DFT results

compound  symmetry  system  theory  remark  result  lab value
MnCuK2F6  #225  -  LAK  -  density of states within about 0.2 eV of the Fermi level 0.208 states/eV per atom; spin polarisation near the Fermi level 100 %; largest spin moment on one atom 4.285 μB  -
Ga6PAs2Sb3  #156  -  r2SCAN meta-GGA  -  lowest optical phonon at the zone centre (negative if imaginary) 34.46 cm⁻¹  -
Ga2NP  #115  -3.6% uniaxial deformation along [100]  SCAN  -  energy relative to the unstrained cell 11.36 meV/atom; uniaxial stress, positive in tension -7.600 GPa  -
Ni3Pd3CoMn  #115  -  DFT-LDA  not the ground state  density of states within about 0.2 eV of the Fermi level 1.486 states/eV per atom; spin polarisation near the Fermi level -61.12 %; largest spin moment on one atom 2.964 μB  -
germanium antimonide (GeSb)  #225  -  MACE-MPA-0 (machine-learned potential)  -  volume 24.6 Å³/atom  -
rhombohedral Sb  R-3m  at 4.5 GPa  PET-OMat-S (machine-learned potential)  -  lowest optical phonon at the zone centre (negative if imaginary) 86.42 cm⁻¹  -
BaSrZr2O6  Pmm2  -  rigid-ion Morse (force field)  doubtful; without LO-TO splitting  highest zone-center phonon 871 cm-1  -
Au2ZrLi  #225  at 2 gigapascals  DFT (PBE)  -  volume 17.8 Å³/atom  -
SiGe  #166  (0001) plane strained biaxially by +1.5%  MACE-MPA-0 (machine-learned potential)  -  energy relative to the unstrained cell 5.312 meV/atom; mean in-plane stress, positive in tension 2.545 GPa  -
Mg17La2  #166  -  DFT (PBEsol)  -  lowest optical phonon at the zone centre (negative if imaginary) 65.74 cm⁻¹  -
bismuth selenochloride (BiSeCl)  #62  -  HSE06@PBE  -  calculated smallest direct gap 2.416 eV  -
Bi4AgCo  #14  -  vdW-DF-cx  -  density of states within about 0.4 eV of the Fermi level 0.660 states/eV per atom  -
Pb2PH  #156  -  HSE06 hybrid DFT  -  calculated band gap 0.00 eV  -
TiSiTe  -  2D slab  r2SCAN meta-GGA  -  mean distance to the nearest neighbour 2.669 Å; height between the outermost atoms 6.658 Å; lattice constant a 3.539 Å; mean distance from the Ti site to its 8 nearest neighbours 2.752 Å  -
titanium dioxide (TiO2)  #136  using the SnO2 cell parameters  DFT (PBEsol)  -  hole mass (harmonic mean over directions) 2.149 m_e  unstrained TiO2 (anatase, I41/amd): hole mass = 0.8 m_e (298 K)
ZnInGaTe4  C2  +1.5% biaxial strain in the (001) plane  LAK  -  calculated smallest direct gap 1.454 eV  -